Computed values

Within r2SCAN+rVV10, a substrate-free HfO$_2$ film with a thickness of 4 cation layers, cut parallel to the (010) plane of the polar Pca21 crystal (polar axis c, with 2 H2O taken up on each face per 26 Å² cell) (remark: not checked against measurements) is found to have a surface stress f along the 5.04 Å cell axis (f > 0 for tension) of -1.42 N/m, a surface stress f$_⊥$ (perpendicular to the 5.04 Å cell edge, positive for tension) of -1.76 N/m and a magnitude of the surface stress f$_{xy}$ (x along the 5.04 Å cell edge) of 0.00 N/m. a substrate-free Hf$_{0.5}$Zr$_{0.5}$O$_2$ film with a thickness of 8 cation layers, cut parallel to the (101) plane of the polar Pca21 crystal (polar axis c, Hf and Zr in alternate planes, with 1 × (OH⁻ added on the positive face and H⁺ added on the negative face) per 37 Å² cell) was studied in r2SCAN+rVV10 (remark: not checked against measurements), where its surface stress f along the 5.04 Å cell axis (f > 0 for tension) equals 0.67 N/m, its surface stress f$_⊥$ (perpendicular to the 5.04 Å cell edge, positive for tension) equals 5.55 N/m and its magnitude of the surface stress f$_{xy}$ (x along the 5.04 Å cell edge) equals 1.43 N/m.